First-principles data

With LDA, we obtain for TiCu6Al (Pmm2) a calculated E_gap of 0.00 eV.